According to GGA-PBEsol, the point defect Ge_Au in B11 TiAu (substitution level 1/16) has a substitutional energy of 0.33 eV.

At the HSE level, the (100) AuIn8 surface (#139) (14.7 Å slab) shows a N(E) within ~0.2 eV of EF of 0.372 states/eV per atom.

At the PET-OMat-S (machine-learned potential) level, the point defect Co_Ni in InNiSn (#216) (substitution level 1/8) shows a substitutional energy of 0.52 eV.

According to GGA-PBEsol, Li2PbGeCl6 (#146) has a bulk modulus B0 of 19 GPa.

According to GGA-PBEsol, the point defect Sb_Ti⁰ in TiNb2Sb (#131) (32-site supercell) has a N(E) within ~0.4 eV of EF of 0.873 states/eV per atom.

At the MS0 level, LuPb2 (#139) shows a calculated band-gap energy of 0.00 eV.

At the BEEF-vdW level, the point defect In_Cu (site 3 of 3) in eta2-AlCu (substitution level 1/15) shows a N(E) within ~0.4 eV of EF of 0.239 states/eV per atom.

According to GGA-PBEsol, a slab model of the (0001) surface of MnPt2Ni9 (~12 Å slab cut parallel to {111} of the cubic parent structure, with Pd occupying the outermost Ni sites) (remark: doubtful) has a N(E) within ~0.2 eV of EF of 1.295 states/eV per atom.

At the r²SCAN level, In9Ga2Sn (#47) shows a N(E) within ~0.4 eV of EF of 0.431 states/eV per atom.

According to HSE, the point defect V_Pt⁰ in Ca2PtPd3Al4 (#115) (40-site supercell) has a N(E) within ~0.4 eV of EF of 0.369 states/eV per atom.

At the BLYP level, the (11-20) surface of MgPb3SnS5 (R3m) (4.0 Å film) shows an EA of 2.58 eV.

According to r2SCAN+rVV10, Sc6As2SeS (#6) (remark: doubtful: it includes the strain energy of another functional's geometry) has an energy relative to the composition-weighted average of Sc3AsSe and Sc3AsS in their P21/m forms of 4.597 meV per atom.